Calculated properties

crystal  case  theory  remark  result
gas-phase reaction Nb(OMe)5 + NH3 → Nb(NH2)(OMe)4 + MeOH  -  ωB97M(2)//PBE0-D3(BJ)  not checked against measurements; the saddle lies below the separated products; the barrier from the reactants' complex may be much higher  Δ‡H (one step, 298 K, from separated reactants) 13.7 kJ/mol
gas-phase reaction GaCl2(NHMe) → GaCl2 + NHMe  -  PBE0-D3(BJ)  not checked against measurements  bond dissociation enthalpy (BDE) at 298 K 318.0 kJ/mol; ΔrS(298 K, 1 bar) 173 J/(mol K)
N-incorporated GeO2 on Ge(001)  Ge atom (bonded to 2 N at 1.87 to 1.88 Å and 2 Ge at 2.46 to 2.57 Å; 0.8 Å into the Ge from the interface) in a stack  r²SCAN ΔSCF on HSE06 geometries  atoms' shifts narrowly missed their lab check; one small model of the interface  ΔEB(Ge 2p) referenced to the average line position inside the germanium 0.71 eV
B3-type Al0.67Sc0.33N with La at 4.17% cation-site occupancy  stress-free, one quasi-random Al30Sc16La2N48 cell  r²SCAN+rVV10  -  effective coordination number of aluminum 4.0; average bond length of Al 1.917 Å; effective coordination number of scandium 4.0; average bond length of Sc 2.079 Å; effective coordination number of lanthanum 4.0; average bond length of La 2.312 Å
aqueous Si(NH2)2(OH)-OSiH3 + HF reaction (Si–O cleavage, silicon oxynitride cluster model)  3 further explicit waters, etchant at 1 mol/L, associative path  ωB97M-V/SMD//B3LYP-D4  this method missed its lab check  Gibbs free energy of the third intermediate (adduct) relative to the separated reactants at 25 °C -46.7 kJ/mol; Gibbs energy of the Si–F bond-forming transition state TS4 referenced to infinitely separated reactants at 25 °C -16.3 kJ/mol; Gibbs free energy of the fourth intermediate (adduct) relative to the separated reactants at 25 °C -71.2 kJ/mol; ΔG of TS5 (Si–O cleavage) vs. separated reactants at 25 °C 3.3 kJ/mol; Gibbs energy ΔG of the post-reactive complex relative to the reactants at infinite separation (25 °C) -36.5 kJ/mol
amorphous HfO2 bearing 6.7 OH groups per square nanometer  Si atom (in C3H9Si; bonded to 3 C, and to O of the surface) of the adsorbed product of the step O-H* + SiMe3(NMe2) → O-SiMe3* + HNMe2, coverage 0.84 per nm²  HSE06 ΔSCF on r²SCAN+rVV10 geometries  its lab check passed, but had no case like this; one small patch, and a learned potential made the glass; the product may have lower forms  EB(Si 2p3/2) (adsorbate-free surface E_vac = 0, calibrated to one experimental line) 105.17 eV
amorphous La2Si2O7  reaction La-O + HF → La-F + H-O of one molecule with one La-O bond, at one 2.45 Å bond picked as typical, with the attacked La bonded to 7 O, and the leaving O to 1 Si and 2 La at angles of 97° and 145° to the bond, in the product  r²SCAN+rVV10  a learned potential made the glass; other bonds change too; the molecule falls apart with no barrier  QTAIM charge of the attacked La center 2.20 e; Bader charge on the leaving O atom -1.50 e; partial charge (Bader) on the molecule's F -0.80 e; atoms-in-molecules (AIM) net charge of the transferred hydrogen 0.65 e
a C vacancy near the interface of SiO2 on the polar faces of 4H-SiC  5.8 Å into the 4H-SiC from interface 2, the C face, (000-1), of 4H-SiC against SiO2, at a site bonded to 4 Si  HSE  one site in one model; shallow levels aren't counted  equilibrium charge state for EF = E_VBM of 4H-SiC 2 e; defect charge state with the Fermi level at the conduction band edge of 4H-SiC -2 e